Computed values

AlMe3 adsorbed on fluorinated monoclinic HfO2(001), with 7.6 bridging F per nm², coverage 0.95 per nm², intact
functional: RPA@PBEsol//r²SCAN+rVV10
remark: not checked against measurements; one of several forms of this termination; counts from the monomer, though the vapour can be largely dimers; the surface is metastable, as it has a lower form
energy of adsorption, negative when adsorption is favorable: -1.53 eV

gas-phase reaction SiH2(NHtBu)2 → Si(NHtBu)2 + H2
functional: ωB97M-V//PBE0-D3(BJ)
remark: this method missed its lab check
single-step enthalpy barrier at 298 K: 292.6 kJ mol⁻¹
G<sub>TS</sub> − G<sub>reactants</sub> at 298 K and 1 bar, single step: 293 kJ mol⁻¹
G<sub>TS</sub> − G<sub>reactants</sub> at 500 K and 1 bar, single step: 293 kJ mol⁻¹
G<sub>TS</sub> − G<sub>reactants</sub> at 700 K and 1 bar, single step: 293 kJ mol⁻¹

the reaction Al(CH3)2* → Al(CH3)* + CH3* on Mo(110)
functional: optB88-vdW//rev-vdW-DF2
remark: the same calculation in rev-vdW-DF2 missed its lab check; no saddle, as the path falls straight to the products
energy of the highest point on the proposed path relative to the adsorbed reactant: 0.05 eV

Co_5 on clean NiAl(110), most favorable lying-down configuration
functional: r²SCAN+rVV10
closest Co···Co contact within the cluster: 2.42 Å
nearest-neighbour distance to surface Ni: 2.28 Å
net Bader charge of the cluster: -1.17 e
cluster-projected net spin moment, Hirshfeld scheme: 10.0 μ_B
energy to detach the cluster from the support with its shape held frozen (positive if bound): 10.20 eV

α-Al<sub>2</sub>O<sub>3</sub> with a hydroxylated (1-102) facet carrying terminal OH at 4.1 nm⁻² and bridged OH at 4.1 nm⁻², surface O atom (bonded to H and 3 Al; donating an H bond to O; 1.3 Å below the surface's top heavy atom; one of 5 alike)
functional: r²SCAN ΔSCF on r²SCAN+rVV10 geometries
oxygen 1s ionisation energy referred to the vacuum level and calibrated against one measured line: 537.24 eV
oxygen 1s core-electron binding energy shift (ΔCEBE) from the same level in the substrate: 1.41 eV
O 1s CLS in the initial-state approximation, relative to the substrate peak: 0.97 eV
O 1s final-state shift vs. the substrate line: 0.44 eV

Hf-substituted perovskite SrTiO<sub>3</sub> (1 Hf on Ti sites per 4 formula units), at equilibrium lattice parameters
functional: DFT-LDA
remark: not checked against measurements
E − 0.75 E(perovskite SrTiO<sub>3</sub>) − 0.25 E(perovskite SrHfO<sub>3</sub>): 59.2 meV per formula unit

gas-phase reaction AlCp3 → AlCp2 + Cp
functional: PBE0-D3(BJ)
remark: not checked against measurements
BDE_298: 261.5 kJ mol⁻¹
entropy of reaction, ΔS<sub>rxn</sub> (T = 298 K, P = 1 bar): 189 J/(mol K)

atomic Si adsorbed on Al/Ir-terminated IrAl(110)
functional: optB88-vdW//rev-vdW-DF2
remark: the same calculation in rev-vdW-DF2 missed its lab check
E<sub>form</sub> using SiH<sub>4</sub> gas and H<sub>2</sub> gas as references: -0.75 eV